Calculated properties

MACE-MPA-0 (machine-learned potential) predicts that trigonal AlB₃P₂As₂ (space group P3m1) (remark: doubtful: it relaxed to a cell whose proportions differ from the given one's by over 8%; without LO-TO splitting) has a maximum zone-center phonon frequency (no LO-TO splitting) of 520 cm⁻¹.
HISS gives the (101) tetragonal Ti₄MoIr₅ surface (space group P4/mmm) (8.5 Å film) a calculated energy band gap of 0.00 eV.